DFT results

collision theory for hard spheres 5 Å across predicts that the gas-phase oxidative addition Ru(tmm)(CO)2 + SiH4 → RuH(SiH3)(tmm)(CO)2 (tmm: trimethylenemethane) (remark: not checked against measurements; no saddle was found, and the real rate may be far lower; may be far slower at low pressure) has a log10 of an upper limit on the rate constant (cm³ molecule⁻¹ s⁻¹) at 100 °C in the high-pressure limit of -9.4, a log10 of an upper limit on the rate constant (cm³ molecule⁻¹ s⁻¹) at 200 °C in the high-pressure limit of -9.3, a log10 of an upper limit on the rate constant (cm³ molecule⁻¹ s⁻¹) at 300 °C in the high-pressure limit of -9.3 and a log10 of an upper limit on the rate constant (cm³ molecule⁻¹ s⁻¹) at 400 °C in the high-pressure limit of -9.3.
collision-limit rate theory on CCSD(T)//ωB97X-D3(BJ) predicts that the reaction of ScCl3 with H2O2 to form Sc(OOH)Cl2 and HCl in the gas phase (remark: the same calculation in ωB97M-V missed its lab check on rates; no saddle was found, and the real rate may be far lower) has a log10 of an upper limit on the rate constant (cm³ molecule⁻¹ s⁻¹) at 100 °C in the high-pressure limit of -9.4, a log10 of an upper limit on the rate constant (cm³ molecule⁻¹ s⁻¹) at 200 °C in the high-pressure limit of -9.3, a log10 of an upper limit on the rate constant (cm³ molecule⁻¹ s⁻¹) at 300 °C in the high-pressure limit of -9.3 and a log10 of an upper limit on the rate constant (cm³ molecule⁻¹ s⁻¹) at 400 °C in the high-pressure limit of -9.3.
collision-limit rate theory on r2SCAN-D4//ωB97X-D3(BJ) predicts that the metathesis reaction RhCl(CO)2(g) + SiH3N(CH3)2(g) → Rh(N(CH3)2)(CO)2(g) + SiH3Cl(g) (remark: not checked against measurements; no saddle was found, and the real rate may be far lower; the pair may be trapped as a complex) has a log10 of an upper limit on the rate constant (cm³ molecule⁻¹ s⁻¹) at 100 °C in the high-pressure limit of -11.6, a log10 of an upper limit on the rate constant (cm³ molecule⁻¹ s⁻¹) at 200 °C in the high-pressure limit of -11.4, a log10 of an upper limit on the rate constant (cm³ molecule⁻¹ s⁻¹) at 300 °C in the high-pressure limit of -11.2 and a log10 of an upper limit on the rate constant (cm³ molecule⁻¹ s⁻¹) at 400 °C in the high-pressure limit of -11.1.
collision-limit rate theory on ωB97M-V//ωB97X-D3(BJ) gives the metathesis reaction ScCl3(g) + SiH3N(CH3)2(g) → Sc(N(CH3)2)Cl2(g) + SiH3Cl(g) (remark: not checked against measurements; no saddle was found, and the real rate may be far lower; the pair may be trapped as a complex) a log10 of an upper limit on the rate constant (cm³ molecule⁻¹ s⁻¹) at 100 °C in the high-pressure limit of -15.4, a log10 of an upper limit on the rate constant (cm³ molecule⁻¹ s⁻¹) at 200 °C in the high-pressure limit of -14.2, a log10 of an upper limit on the rate constant (cm³ molecule⁻¹ s⁻¹) at 300 °C in the high-pressure limit of -13.4 and a log10 of an upper limit on the rate constant (cm³ molecule⁻¹ s⁻¹) at 400 °C in the high-pressure limit of -12.9.
collision theory for hard spheres 5 Å across gives the gas-phase ligand exchange Al(CH3CH(CH3)O)(CH3)2 + BH3 → AlH(CH3CH(CH3)O)(CH3) + BH2CH3 (remark: not checked against measurements; no saddle was found, and the real rate may be far lower; the pair may be trapped as a complex) a log10 of an upper limit on the rate constant (cm³ molecule⁻¹ s⁻¹) at 100 °C in the high-pressure limit of -9.2, a log10 of an upper limit on the rate constant (cm³ molecule⁻¹ s⁻¹) at 200 °C in the high-pressure limit of -9.2, a log10 of an upper limit on the rate constant (cm³ molecule⁻¹ s⁻¹) at 300 °C in the high-pressure limit of -9.1 and a log10 of an upper limit on the rate constant (cm³ molecule⁻¹ s⁻¹) at 400 °C in the high-pressure limit of -9.1.
collision-limit rate theory on r2SCAN-D4//ωB97X-D3(BJ) predicts that the gas-phase protolysis AlF3 + N2H4 → Al(NH2NH)F2 + HF (remark: the same calculation in ωB97M-V missed its lab check on rates; no saddle was found, and the real rate may be far lower; the pair may be trapped as a complex) has a log10 of an upper limit on the rate constant (cm³ molecule⁻¹ s⁻¹) at 100 °C in the high-pressure limit of -18.5, a log10 of an upper limit on the rate constant (cm³ molecule⁻¹ s⁻¹) at 200 °C in the high-pressure limit of -16.6, a log10 of an upper limit on the rate constant (cm³ molecule⁻¹ s⁻¹) at 300 °C in the high-pressure limit of -15.3 and a log10 of an upper limit on the rate constant (cm³ molecule⁻¹ s⁻¹) at 400 °C in the high-pressure limit of -14.3.
collision-limit rate theory on CCSD(T)//ωB97X-D3(BJ) gives the gas-phase protolysis RhCl3 + CH3OH → Rh(CH3O)Cl2 + HCl (remark: the same calculation in ωB97M-V missed its lab check on rates; no saddle was found, and the real rate may be far lower; a ground state's spin is unsure) a log10 of an upper limit on the rate constant (cm³ molecule⁻¹ s⁻¹) at 100 °C in the high-pressure limit of -11.0, a log10 of an upper limit on the rate constant (cm³ molecule⁻¹ s⁻¹) at 200 °C in the high-pressure limit of -10.8, a log10 of an upper limit on the rate constant (cm³ molecule⁻¹ s⁻¹) at 300 °C in the high-pressure limit of -10.7 and a log10 of an upper limit on the rate constant (cm³ molecule⁻¹ s⁻¹) at 400 °C in the high-pressure limit of -10.5.
collision-limit rate theory on ωB97M-V//ωB97X-D3(BJ) gives the gas-phase protolysis AlCl3 + H2O2 → Al(OOH)Cl2 + HCl (remark: this method missed its lab check on rates; no saddle was found, and the real rate may be far lower; a second search found a slower path, over a saddle) a log10 of an upper limit on the rate constant (cm³ molecule⁻¹ s⁻¹) at 100 °C in the high-pressure limit of -10.3, a log10 of an upper limit on the rate constant (cm³ molecule⁻¹ s⁻¹) at 200 °C in the high-pressure limit of -10.2, a log10 of an upper limit on the rate constant (cm³ molecule⁻¹ s⁻¹) at 300 °C in the high-pressure limit of -10.1 and a log10 of an upper limit on the rate constant (cm³ molecule⁻¹ s⁻¹) at 400 °C in the high-pressure limit of -10.0.
collision-limit rate theory on CCSD(T)//ωB97X-D3(BJ) predicts that the bimolecular gas-phase insertion step SiCl2 + ZrCl4 → Zr(SiCl3)Cl3 (remark: the same calculation in ωB97M-V missed its lab check on rates; no saddle was found, and the real rate may be far lower; may be far slower at low pressure; the bond is only partly broken in the product) has a log10 of an upper limit on the rate constant (cm³ molecule⁻¹ s⁻¹) at 100 °C in the high-pressure limit of -9.7, a log10 of an upper limit on the rate constant (cm³ molecule⁻¹ s⁻¹) at 200 °C in the high-pressure limit of -10.2, a log10 of an upper limit on the rate constant (cm³ molecule⁻¹ s⁻¹) at 300 °C in the high-pressure limit of -10.8 and a log10 of an upper limit on the rate constant (cm³ molecule⁻¹ s⁻¹) at 400 °C in the high-pressure limit of -11.2.
collision-limit rate theory on ωB97M-V//ωB97X-D3(BJ) predicts that the gas-phase ligand-exchange reaction ZrF4 + AlH3 → ZrHF3 + AlH2F (remark: not checked against measurements; no saddle was found, and the real rate may be far lower; the pair may be trapped as a complex) has a log10 of an upper limit on the rate constant (cm³ molecule⁻¹ s⁻¹) at 100 °C in the high-pressure limit of -12.4, a log10 of an upper limit on the rate constant (cm³ molecule⁻¹ s⁻¹) at 200 °C in the high-pressure limit of -11.4, a log10 of an upper limit on the rate constant (cm³ molecule⁻¹ s⁻¹) at 300 °C in the high-pressure limit of -10.8 and a log10 of an upper limit on the rate constant (cm³ molecule⁻¹ s⁻¹) at 400 °C in the high-pressure limit of -10.4.
collision-limit rate theory on PW6B95-D3(BJ)//ωB97X-D3(BJ) predicts that the gas-phase ligand-exchange reaction HfF4 + AlH(CH3)2 → HfHF3 + Al(CH3)2F (remark: not checked against measurements; no saddle was found, and the real rate may be far lower; one step's saddle wasn't found in DFT; the pair may be trapped as a complex) has a log10 of an upper limit on the rate constant (cm³ molecule⁻¹ s⁻¹) at 100 °C in the high-pressure limit of -11.3, a log10 of an upper limit on the rate constant (cm³ molecule⁻¹ s⁻¹) at 200 °C in the high-pressure limit of -10.8, a log10 of an upper limit on the rate constant (cm³ molecule⁻¹ s⁻¹) at 300 °C in the high-pressure limit of -10.4 and a log10 of an upper limit on the rate constant (cm³ molecule⁻¹ s⁻¹) at 400 °C in the high-pressure limit of -10.2.
collision theory for hard spheres 5 Å across gives the gas-phase reaction Hf(N(CH3)2)3Cp + C6H5OH → Hf(OC6H5)(N(CH3)2)2Cp + HN(CH3)2 (second reactant: a molecular model of a phenolic hydroxyl; surface modeled: an oxidised carbon mask, or a resist) (remark: not checked against measurements; no saddle was found, and the real rate may be far lower) a log10 of an upper limit on the rate constant (cm³ molecule⁻¹ s⁻¹) at 100 °C in the high-pressure limit of -9.6, a log10 of an upper limit on the rate constant (cm³ molecule⁻¹ s⁻¹) at 200 °C in the high-pressure limit of -9.5, a log10 of an upper limit on the rate constant (cm³ molecule⁻¹ s⁻¹) at 300 °C in the high-pressure limit of -9.5 and a log10 of an upper limit on the rate constant (cm³ molecule⁻¹ s⁻¹) at 400 °C in the high-pressure limit of -9.5.